HSE run on Rb4ZrTiSb4 (I222) finished: theoretical minimum direct energy gap = 0.726 eV, G_VRH = 6.64 GPa, E_VRH = 17.56 GPa, Hill-averaged Poisson ratio = 0.323, longitudinal wave velocity of the polycrystalline aggregate = 2.591 km s⁻¹, v_t (polycrystal) = 1.325 km s⁻¹
r2SCAN-L run on LaNi3PtAl6 (Amm2) finished: N(E) within ~0.4 eV of E_F = 0.427 states/eV per atom
PET-OMat-S (machine-learned potential) run on CaPt4In2Sn (R-3m) (remark: doubtful: it relaxed to a cell whose proportions differ from the given one's by over 8%; without LO-TO splitting) finished: highest Γ-point phonon frequency = 196 cm^-1
MACE-MPA-0 (machine-learned potential) run on VSi4C5 (R3m) (remark: without LO-TO splitting) finished: highest Γ-point phonon frequency = 839 cm^-1
LDA run on ThCr2Si2-type NpCo2Si2 (remark: not the ground state) finished: atomic volume = 14 Å^3/atom
rev-vdW-DF2 run on TCNE (P21/c), +1.6% biaxial strain in the (010) plane finished: CBM effective mass = 1.51 m_0
GGA-PBEsol run on Au5Cd (P-62m) finished: atomic volume = 18 Å^3/atom
r²SCAN run on Sr3Ag2Zn2Sb4 (P-3m1), +2.25% shear strain between [1-100] and [0001] finished: N(E) within ~0.4 eV of E_F = 0.073 states/eV per atom, E_strain = 0.835 meV atom⁻¹, τ_shear = 0.437 GPa